DFT results

1. Sc3SiTe2 in C2/m, (0 1 0)-oriented surface, 12.0 Å thick layer: r²SCAN+SOC (remark: doubtful: it includes the strain energy of another functional's geometry) surface energy 1.42 J/m2
2. Pt4Cu in I4/m, (1 0 0)-oriented surface, 9.1 Å thick layer: MACE-MPA-0 (machine-learned potential) surface energy 2.08 J/m2